First-principles data

1. NaSrBO<sub>3</sub> (sodium strontium orthoborate) (space group P2<sub>1</sub>/c, monoclinic): r2SCAN meta-GGA calculated band gap E<sub>g</sub> 4.60 eV
2. CsTi<sub>2</sub>(PO<sub>4</sub>)<sub>3</sub> (space group R-3c, rhombohedral): HSE06 hybrid DFT calculated band gap E<sub>g</sub> 4.53 eV
3. Ba<sub>3</sub>Sr<sub>9</sub>Bi<sub>4</sub>I<sub>4</sub>Br<sub>8</sub> (space group C2/m, monoclinic): HSE06 hybrid DFT calculated band gap E<sub>g</sub> 1.83 eV
4. PbTi<sub>16</sub>Ge<sub>7</sub>O<sub>48</sub> (space group P222, orthorhombic): HSE06 hybrid DFT calculated band gap E<sub>g</sub> 4.23 eV
5. KCuZrTeSe<sub>2</sub> (space group Pnma, orthorhombic): HSE06 hybrid DFT calculated band gap E<sub>g</sub> 0.48 eV
6. Zr8O2N7 (space group P-3m1): r2SCAN meta-GGA calculated band gap E<sub>g</sub> 0.00 eV
7. CsSc<sub>6</sub>NiIr<sub>5</sub>Al<sub>2</sub>Te<sub>2</sub> (space group P-4m2, tetragonal): r2SCAN meta-GGA calculated band gap E<sub>g</sub> 0.00 eV
8. Mg32PtV7O40 (space group P2/m): r2SCAN+U calculated band gap E<sub>g</sub> 0.71 eV
9. TlSe-type thallium indium disulfide: HSE06 hybrid DFT calculated band gap E<sub>g</sub> 1.53 eV [measured: TlInS2 (C2/c): band gap = 2.2 eV (indirect)]
10. La<sub>3</sub>Bi<sub>5</sub>O<sub>8</sub>I<sub>4</sub>Cl<sub>4</sub> (space group P4mm, tetragonal): DD-RSH-CAM with spin-orbit coupling calculated band gap E<sub>g</sub> 2.08 eV
11. Bi4ZnO9 (space group P2/c): HSE06 hybrid DFT calculated band gap E<sub>g</sub> 2.36 eV
12. ScBr2 (space group P63/mmc): r2SCAN+D4 calculated band gap E<sub>g</sub> 0.38 eV